formula & symmetry & case & method & remark & effective mass of electrons [m_0] & expt. \\
\hline
monoclinic SnSe & P2$_1$/m, #11 & - & rVV10 & doubtful & 0.21 & - \\
BaBiSe2F & P4/nmm & - & r²SCAN & - & 0.16 & - \\
tetragonal MnCs$_2$F$_4$ & I4/mmm, #139 & - & HISS & not the ground state & 0.44 & - \\
SiO2 & Ama2 & at 12 GPa & r²SCAN & - & 0.49 & SiO2 (amorphous): electron mass = 0.5 m_e (film, tunnelling effective mass, thermally grown thin oxide, Fowler-Nordheim tunnelling) \\